1. AlAu<sub>3</sub>Mn<sub>2</sub> (space group P4mm), silver at the gold position (AgAu) (next to 4 Al, 1 Au and 5 Mn), 1 in 12: DFT (r2SCAN) substitution energy 0.78 eV
2. Mo7CrN8 (space group P3m1), W substituting for Mo (site 3 of 3), 1 in 14: DFT (LDA) (remark: doubtful: it includes the strain energy of another functional's geometry) substitution energy 0.32 eV
3. famatinite Cu<sub>3</sub>S<sub>4</sub>Sb, germanium at the sulfur position (GeS), 1 in 16: DFT (r2SCAN) substitution energy 1.63 eV
4. MnSb<sub>3</sub>Zr<sub>5</sub> (space group P6<sub>3</sub>/mcm), titanium at the zirconium position (TiZr) (8-fold site), 1 in 20: MACE-MPA-0 (machine-learned potential) substitution energy 0.30 eV
5. C15 TaV<sub>2</sub> (space group Fd-3m), cadmium at the vanadium position (Cd<sub>V</sub>), 1 in 16: DFT (PBEsol) substitution energy 1.12 eV
6. Cu<sub>2</sub>In<sub>2</sub>PdPtZr<sub>2</sub> (space group P-4m2), nickel at the copper position (NiCu) (site 1 of 2), 1 in 8: DFT (LDA) (remark: doubtful: it includes the strain energy of another functional's geometry) substitution energy -0.03 eV
7. PdRuSi<sub>2</sub>Y (space group I-4m2), zinc at the silicon position (ZnSi), 1 in 10: DFT (r2SCAN) substitution energy 1.23 eV
8. rhombohedral CuLaO<sub>3</sub>, zirconium at the copper position (ZrCu), 1 in 8: DFT (r2SCAN) (remark: doubtful: a missing or small moment may come from starting with too little spin, or none) substitution energy -7.96 eV
9. Ca<sub>3</sub>O<sub>7</sub>Sn<sub>2</sub> (space group Cmc2<sub>1</sub>), nitrogen at the oxygen position (NO) (next to 2 Ca and 2 Sn), 1 in 14: hybrid DFT (HSE06) substitution energy 5.14 eV
10. M'-gadolinium orthotantalate, tellurium at the tantalum position (TeTa), 1 in 4: OFR2 substitution energy 7.71 eV
11. rhombohedral potassium metaniobate (space group R3m), substitutional rubidium on the potassium site, 1 out of 7: DFT (r2SCAN) substitution energy 0.41 eV
12. Pt<sub>2</sub>Sn<sub>3</sub> (space group R-3c), bismuth at the tin position (BiSn), 1 in 18: r2SCAN+SOC (remark: doubtful: it includes the strain energy of another functional's geometry) substitution energy 0.57 eV
13. BaAuSn3 (space group I4mm), Cd substituting for Au, 1 in 5: DFT (LDA) (remark: doubtful: it includes the strain energy of another functional's geometry) substitution energy 0.93 eV
14. CoLaSrY<sub>2</sub> (space group P2/m), scandium at the lanthanum position (ScLa), 1 in 6: PET-MAD-S 1.6 (machine-learned potential) substitution energy 0.28 eV
15. Ga<sub>2</sub>MnNiRh<sub>4</sub> (space group P4/mmm), zinc at the nickel position (ZnNi), 1 in 4: MACE-MPA-0 (machine-learned potential) substitution energy -1.07 eV
16. gamma-indium(II) selenide, beryllium at the indium position (BeIn) (site 1 of 2), 1 in 14: MACE-MPA-0+D3(BJ) (machine-learned potential) substitution energy 0.64 eV